PBEsol+DMFT at 600 K with a fixed double counting predicts that tetragonal V2CrMn4Ga [I4/mmm] (double counting: fixed, kelvin: 600) has a magnetic ions' share of the states at the poorer edge of the gap by DMFT, taken as 0 if there is no gap or a wide band sets it of 0.00 %.
r2SCAN+DMFT at 600 K with J = 1.08 eV and a fixed double counting gives hexagonal Cr2Ga2C [P6_3/mmc] (j: 1.08, double counting: fixed, bands: r2scan, kelvin: 600) a magnetic ions' share of the states at the poorer edge of the gap by DMFT, taken as 0 if there is no gap or a wide band sets it of 0.00 %.